[r2SCAN+rVV10] otherwise clean GaP(110), reaction SH* → S* + H* (decomposition of an adsorbed fragment; the group's H moves to a surface P atom that is three or more bonds from its site, and its S atom bonds to a surface Ga atom that is two bonds from its site) at two bonded surface atoms (Ga-SH and P-H), 1.25 nm² cell: length of the new H-P bond in the product = 1.46 Å, length of the new S-Ga bond in the product = 2.38 Å